SrIn₂P₂(0001) [P6₃/mmc] grown on AgInSe₂(110) [I4̄2d]; r2SCAN+rVV10; ideal work of separation (W_sep) 1.12 J m⁻²; minimum interfacial distance 2.59 Å; interface dipole -0.74 eV
TiAl₃(101) [I4/mmm] grown on La₂O₃(110) [Ia3̄]; r2SCAN+rVV10 (remark: this method failed a lab check: work of separation); ideal work of separation (W_sep) 1.37 J m⁻²
P-31m Ta2N(10-10) on Ibam Ba2ZnBi2(010); r2SCAN+rVV10 (remark: this method failed a lab check: work of separation); ideal work of separation (W_sep) 1.71 J m⁻²
Sc₅Ge₃(0001) [P6₃/mcm] grown on Bi₂Se₃(0001) [R3̄m]; r2SCAN+rVV10 (remark: this method failed a lab check: work of separation); ideal work of separation (W_sep) 2.39 J m⁻²
I4/mmm Cs2HgO2(001) on P63mc CdSe(10-10); r2SCAN+rVV10; ideal work of separation (W_sep) 0.36 J m⁻²; minimum interfacial distance 2.14 Å; interface dipole -2.07 eV
BeO₂H₂(011) [P2₁2₁2₁] grown on GeO₂(100) [P4₂/mnm]; r2SCAN+rVV10; ideal work of separation (W_sep) 0.95 J m⁻²; minimum interfacial distance 1.48 Å; interface dipole -1.31 eV
Rh₂S₃(100) [Pbcn] grown on ThOTe(001) [P4/nmm]; r2SCAN+rVV10; ideal work of separation (W_sep) 0.91 J m⁻²; minimum interfacial distance 2.65 Å; interface dipole 0.57 eV
Fd-3m Ti2C(100) on Fm-3m GeTe(100); r2SCAN+rVV10 (remark: this method failed a lab check: work of separation); ideal work of separation (W_sep) 2.02 J m⁻²